Simulation summary

1. CaAu₆Sn₂ (space group P4/mmm, No. 123): DFT-r2SCAN average Ca Bader charge 1.50 e, average Au Bader charge -0.35 e, average Sn Bader charge 0.29 e
2. Sc₃MgS (space group Pm3̄m, No. 221): DFT-r2SCAN average Sc Bader charge 1.13 e, average Mg Bader charge -0.88 e, average S Bader charge -2.52 e
3. TaVRhPt (space group Pmmm, No. 47): DFT-r2SCAN average Ta Bader charge 1.26 e, average V Bader charge 1.04 e, average Rh Bader charge -0.86 e, average Pt Bader charge -1.44 e
4. Ba₃Pt₄In₄ (space group Immm, No. 71): DFT-r2SCAN average Ba Bader charge 1.26 e, average Pt Bader charge -1.31 e, average In Bader charge 0.37 e